r²SCAN gives VWCN (P3m1) a ρ_calc of 11.18 g/cc, an avg. NN distance rNN of 2.089 Å, an a-axis length of 2.948 Å, a unit-cell edge length c of 10.30 Å and a ⟨d⟩ from the V site to its 6 NNs of 2.093 Å.